Calculated properties

At the DFT (r2SCAN) level, RhCuGa2 (Cmme) shows an interband ε2 (3 eV) of 20 and an interband ε2 (5 eV) of 11.